Calculated properties

r2SCAN predicts that Zn2Mn2GeO8 in C2/m has an incompressibility of 160 GPa.